Calculated properties

| Crystal | Space group | Case | Method | Remark | Result |
|---|---|---|---|---|---|
| Bi2MgF12 | P-1 | holes | r²SCAN with spin–orbit coupling | The holes are so heavy that they may hop rather than move in bands, which the calculation assumes | S at carrier concentration 1e+18 cm⁻³ and T = 600 K 861 μV K⁻¹; S at carrier concentration 1e+19 cm⁻³ and T = 600 K 663 μV K⁻¹; S at carrier concentration 1e+20 cm⁻³ and T = 600 K 464 μV K⁻¹; S at carrier concentration 1e+21 cm⁻³ and T = 600 K 269 μV K⁻¹ |
| BaPt4As6 | C2/c | - | r²SCAN with spin–orbit coupling | The undoped crystal's own electrons and holes change the coefficient by 10 μV/K or more up to 10¹⁸ per cm³ at 600 K and up to 10¹⁹ at 900 K, and the second set's often at heavier doping and lower temperature too. Those values, of which some even have their sign reversed, hang on the gap, and on giving electrons and holes the same relaxation time. r2SCAN usually makes a gap too narrow. HSE06 gives these bands a gap of 0.64 eV | thermopower of the undoped material at room temperature assuming DOS-proportional scattering -291 μV K⁻¹; thermopower of the undoped material at 600 K assuming DOS-proportional scattering -245 μV K⁻¹; thermopower of the undoped material at 900 K assuming DOS-proportional scattering -207 μV K⁻¹ |